{"formula": "cubic F2Sr", "measured": "zone-centre LO phonon 389 cm⁻¹", "xc": "r2SCANh", "highest phonon at Γ with LO-TO splitting [cm⁻¹]": 392, "LO phonon at Γ [cm⁻¹]": 392}
{"formula": "rock-salt SYb", "sg": "Fm-3m, #225", "measured": "zone-centre LO phonon 276 cm⁻¹ (77 K, IR)", "xc": "r2SCAN0", "highest phonon at Γ with LO-TO splitting [cm⁻¹]": 277, "LO phonon at Γ [cm⁻¹]": 277}
{"formula": "zinc-blende AlP", "measured": "zone-centre LO phonon 61.9 meV", "xc": "r2SCAN+D3", "highest phonon at Γ with LO-TO splitting [cm⁻¹]": 507, "LO phonon at Γ [cm⁻¹]": 507}
{"formula": "α-AlC2Ti3", "xc": "r2SCAN+D3", "remark": "the same as without the splitting, since it is a metal in r²SCAN+D3", "highest phonon at Γ with LO-TO splitting [cm⁻¹]": 683}